First-principles data

RPBE//rev-vdW-DF2 gives an adlayer of CO on Mo(110) (1.12 nm² cell) a coverage-averaged adsorption energy at 12.5/nm², per adsorbate, negative when stable of -1.12 eV and a coverage-averaged adsorption energy at 14.3/nm², per adsorbate, negative when stable of -1.00 eV.

optB88-vdW//rev-vdW-DF2 predicts that CO on Ru(0001) (surface cell area 1.02 nm²) (remark: a forced packing, past saturation) has a coverage-averaged adsorption energy at 17.7/nm², per adsorbate, negative when stable of -0.85 eV.

optB88-vdW//rev-vdW-DF2 gives an adlayer of iPr-dad on Si-terminated CoSi2(111) (1.49 nm² cell, iPr-dad: 1,4-diisopropyl-1,4-diazabutadiene) (remark: not checked against measurements) a coverage-averaged adsorption energy at 0.7/nm², per adsorbate, negative when stable of -2.55 eV, a coverage-averaged adsorption energy at 1.3/nm², per adsorbate, negative when stable of -2.55 eV and a coverage-averaged adsorption energy at 2.0/nm², per adsorbate, negative when stable of -2.04 eV.

rev-vdW-DF2 gives an adlayer of NO on the Si termination of C54-structured TiSi2(111) (surface cell area 1.36 nm²) (remark: not checked against measurements; the surface itself rearranges; at best metastable in rev-vdW-DF2; lies above a mixture of thinner and denser layers in rev-vdW-DF2) a coverage-averaged adsorption energy at 7.3/nm², per adsorbate, negative when stable of -2.24 eV.

rev-vdW-DF2 gives an adsorbate layer of CO on Mo5Si3(110) with Si termination (surface cell area 1.01 nm²) (remark: not checked against measurements) a coverage-averaged adsorption energy at 11.9/nm², per adsorbate, negative when stable of -0.88 eV.

RPBE//rev-vdW-DF2 gives a layer of surface-bound CH3 on (021)-oriented ZrSi2 with silicon termination (unit cell with c < a < b) (surface cell area 0.92 nm²) (remark: not checked against measurements) a coverage-averaged adsorption energy at 1.1/nm², per adsorbate, negative when stable of -2.29 eV, a coverage-averaged adsorption energy at 2.2/nm², per adsorbate, negative when stable of -2.23 eV, a coverage-averaged adsorption energy at 3.3/nm², per adsorbate, negative when stable of -2.13 eV, a coverage-averaged adsorption energy at 5.5/nm², per adsorbate, negative when stable of -1.99 eV, a coverage-averaged adsorption energy at 6.6/nm², per adsorbate, negative when stable of -1.91 eV and a coverage-averaged adsorption energy at 7.6/nm², per adsorbate, negative when stable of -1.73 eV.

rev-vdW-DF2 gives an adlayer of cod on Rh(211) (1.78 nm² cell, cod: 1,5-cyclooctadiene) (remark: not checked against measurements; a forced packing, past saturation) a coverage-averaged adsorption energy at 3.4/nm², per adsorbate, negative when stable of -1.48 eV.

RPBE//rev-vdW-DF2 predicts that the CO adlayer on the N-terminated ε-TaN(10-11) surface (surface cell area 1.12 nm²) (remark: not checked against measurements; the surface itself rearranges; at best metastable in rev-vdW-DF2; a forced packing, past saturation) has a coverage-averaged adsorption energy at 15.2/nm², per adsorbate, negative when stable of 0.14 eV.

optB88-vdW//rev-vdW-DF2 predicts that an adlayer of NO on Si-terminated tetragonal MoSi2(112) (1.24 nm² cell) (remark: not checked against measurements; the surface itself rearranges; at best metastable in rev-vdW-DF2; lies above a mixture of thinner and denser layers in rev-vdW-DF2) has a coverage-averaged adsorption energy at 8.1/nm², per adsorbate, negative when stable of -2.54 eV.

RPBE//rev-vdW-DF2 predicts that an adlayer of iPr-dad on Ni/Si-terminated NiSi(111) (1.54 nm² cell, iPr-dad: 1,4-diisopropyl-1,4-diazabutadiene) (remark: not checked against measurements) has a coverage-averaged adsorption energy at 0.6/nm², per adsorbate, negative when stable of -1.15 eV, a coverage-averaged adsorption energy at 1.3/nm², per adsorbate, negative when stable of -0.93 eV, a coverage-averaged adsorption energy at 1.9/nm², per adsorbate, negative when stable of -0.28 eV and a coverage-averaged adsorption energy at 2.6/nm², per adsorbate, negative when stable of 0.63 eV.

RPBE//rev-vdW-DF2 gives an adlayer of NO on Ni(111) (0.85 nm² cell) (remark: not checked against measurements) a coverage-averaged adsorption energy at 14.2/nm², per adsorbate, negative when stable of -1.31 eV and a coverage-averaged adsorption energy at 15.3/nm², per adsorbate, negative when stable of -1.14 eV.

rev-vdW-DF2 gives an adlayer of CO on N/Ti-terminated TiN(100) (1.07 nm² cell) (remark: not checked against measurements; at best metastable in rev-vdW-DF2; a forced packing, past saturation) a coverage-averaged adsorption energy at 15.8/nm², per adsorbate, negative when stable of -0.08 eV.

optB88-vdW//rev-vdW-DF2 gives an adsorbate layer of AlCl on Al3Ti(110) with Al termination (surface cell area 1.4 nm²) (remark: not checked against measurements) a coverage-averaged adsorption energy at 0.7/nm², per adsorbate, negative when stable of -1.98 eV, a coverage-averaged adsorption energy at 2.9/nm², per adsorbate, negative when stable of -1.93 eV, a coverage-averaged adsorption energy at 5.7/nm², per adsorbate, negative when stable of -1.90 eV, a coverage-averaged adsorption energy at 7.1/nm², per adsorbate, negative when stable of -1.88 eV and a coverage-averaged adsorption energy at 10.0/nm², per adsorbate, negative when stable of -1.73 eV.

optB88-vdW//rev-vdW-DF2 predicts that an adlayer of CH3 on Si-terminated MnP-type RhSi(011) (axes b < a < c) (1.58 nm² cell) (remark: not checked against measurements) has a coverage-averaged adsorption energy at 8.8/nm², per adsorbate, negative when stable of -2.10 eV and a coverage-averaged adsorption energy at 10.1/nm², per adsorbate, negative when stable of -1.99 eV.

RPBE//rev-vdW-DF2 predicts that CH3 on Ir(111) (surface cell area 1.03 nm²) has a coverage-averaged adsorption energy at 10.7/nm², per adsorbate, negative when stable of -0.98 eV.

optB88-vdW//rev-vdW-DF2 gives CH3 adsorbed on Al/Ni-terminated NiAl(110) (surface cell area 0.94 nm²) (remark: not checked against measurements; lies above a mixture of thinner and denser layers in rev-vdW-DF2) a coverage-averaged adsorption energy at 3.2/nm², per adsorbate, negative when stable of -1.65 eV, a coverage-averaged adsorption energy at 5.3/nm², per adsorbate, negative when stable of -1.68 eV and a coverage-averaged adsorption energy at 6.4/nm², per adsorbate, negative when stable of -1.68 eV.

rev-vdW-DF2 predicts that an adlayer of CH3 on Si-terminated HfSi(210) (axes b < c < a) (1.07 nm² cell) (remark: not checked against measurements) has a coverage-averaged adsorption energy at 0.9/nm², per adsorbate, negative when stable of -1.97 eV, a coverage-averaged adsorption energy at 1.9/nm², per adsorbate, negative when stable of -1.91 eV, a coverage-averaged adsorption energy at 3.7/nm², per adsorbate, negative when stable of -1.95 eV, a coverage-averaged adsorption energy at 5.6/nm², per adsorbate, negative when stable of -1.95 eV, a coverage-averaged adsorption energy at 7.5/nm², per adsorbate, negative when stable of -1.90 eV and a coverage-averaged adsorption energy at 9.4/nm², per adsorbate, negative when stable of -1.75 eV.

optB88-vdW//rev-vdW-DF2 gives CH3 adsorbed on Co/Si-terminated CoSi(100) (surface cell area 1.17 nm²) (remark: not checked against measurements; the surface itself rearranges; lies above a mixture of thinner and denser layers in rev-vdW-DF2) a coverage-averaged adsorption energy at 12.8/nm², per adsorbate, negative when stable of -1.10 eV.

RPBE//rev-vdW-DF2 predicts that the C6H6 adlayer on the Mo/N-terminated β-Mo2N(001) surface (surface cell area 1.08 nm²) (remark: not checked against measurements) has a coverage-averaged adsorption energy at 0.9/nm², per adsorbate, negative when stable of -0.90 eV and a coverage-averaged adsorption energy at 1.9/nm², per adsorbate, negative when stable of -0.76 eV.